Computed values

Crystal; Space group; Case; Method; Remark; Result
Sr6CBi2; Fm-3m; -; HSE06; -; calculated Eg (direct) 0.68 eV
Hf2Rh5PtB; Cm, No. 8; -; r2SCAN; -; "shear modulus 81 GPa; Young's modulus 218 GPa"
Ga2Ge2SeS; R3m, No. 160; -; r²SCAN+D4; -; calculated band gap 0.6 eV
ZnGa2ON2; P3m1; -; HSE06; -; calculated band gap 2.1 eV
La3MoC3; P63/m; -; r2SCAN; -; "calculated density 6.04 g/cm³; energy relative to the most stable decomposition products 51 meV per atom; cohesive energy 5.98 eV/atom; N(EF) 0.16 per eV per atom"
LuTaP2 (10-13); P6_3/mmc, No. 194; -; r2SCAN; -; work function 3.6 eV
schafarzikite-type ZnSb2O4; -; -; r²SCAN+rVV10 with the gap of HSE06, with independent particles; -; "optical constant k of the film at 193 nm 1.15; n (film, λ = 193 nm) 1.97"
SrMgZnN2; P3, No. 143; gap: HSE06, wavelength: 193, period: 100, width: 27, height: 150; r²SCAN with the gap of HSE06, with independent particles; -; "n (film, λ = 193 nm) 2.19; optical constant k of the film at 193 nm 1.19"
Rb4O; Pbam, No. 55; spin-orbit: if heavy; phonons alone in r²SCAN, at 300 K; relaxed again to a volume 8% larger than its try's; "r2SCAN electron-phonon resistivity at 300 K, SOC-corrected where applicable 13.63 μΩ·cm; conduction-electron mean free path at 300 K calculated with r2SCAN plus any correction for spin-orbit interaction 34.3 nm"
AlSi3C3N; R3m; -; HSE06; -; smallest vertical energy difference, up to 5 eV, between the electron band and the next band near the conduction band edge in HSE06 1.91 eV
TiNb2Se; P4/nmm; -; r2SCAN; -; cell volume per atom 19 Å^3/atom
TiTaC2; P6_3/mmc, No. 194; -; G0W0@r²SCAN; -; "G0W0 electron lifetime at 2 eV 11.0 fs; inelastic mean free path (IMFP) of 2 eV electrons from G₀W₀ 3.6 nm; inelastic mean free path (IMFP) of 5 eV electrons from G₀W₀ 0.8 nm; G0W0 quasiparticle lifetime of holes 2 eV below the Fermi level 10.0 fs; G0W0 hole inelastic mean free path at 2 eV 4.8 nm"